DFT results

Calculations on IrSn (P-62m, hexagonal) with r²SCAN yield a decomposition energy (negative if stable) of 16 meV atom⁻¹. Calculations on Li8Mg4Hg3ZnP8 (P-4, tetragonal) with r²SCAN yield a decomposition energy (negative if stable) of 30 meV atom⁻¹. With r²SCAN+rVV10, we obtain for NaSiB6 (Cmce, orthorhombic) a decomposition energy (negative if stable) of 11 meV atom⁻¹. Calculations on Na2N (P4/nmm) with rev-vdW-DF2 yield a decomposition energy (negative if stable) of 37 meV atom⁻¹ and a density of states at the Fermi level of 0.42 per eV per atom. With r²SCAN, we obtain for LiBaIrF6 (P2_1/c, monoclinic) (remark: with spin-orbit coupling) a decomposition energy (negative if stable) of 53 meV atom⁻¹. Calculations on CdSc8Hf3Zr4N16 (R3m, rhombohedral) with r²SCAN (remark: with spin-orbit coupling) yield a decomposition energy (negative if stable) of 61 meV atom⁻¹. Calculations on CsPt10As3 (Amm2) with r²SCAN (remark: with spin-orbit coupling) yield a decomposition energy (negative if stable) of 31 meV atom⁻¹. Calculations on NiCu3Be4 (Im-3m, cubic) with r²SCAN yield a decomposition energy (negative if stable) of 16 meV atom⁻¹ and a density of states at the Fermi level of 0.32 per eV per atom.